Simulation summary

[DFT (r2SCAN)] amorphous Ti42Si8N50 with one Ti atom replaced by Ga, unweighted average over sites (remark: not checked against measurements; a learned potential made the glass; only 2 sites gave a value; sites were chosen for an easy hop of the host's atom): solute–vacancy binding energy for an adjacent Ti vacancy (positive = attraction) = 0.12 eV